Task: estimate the DFT-HSE06 result for Hf<sub>2</sub>Ti<sub>2</sub>Cd<sub>2</sub>AlGa (Pmm2) (on the lattice of Hf2Ti2In2AlGa).
Answer: theoretical electronic band gap 0.00 eV

Task: estimate the PET-OMAD-S (machine-learned potential) result for Ag<sub>3</sub>VTe<sub>4</sub> (P-43m).
Answer: ΔE<sub>f</sub> -0.08 eV per atom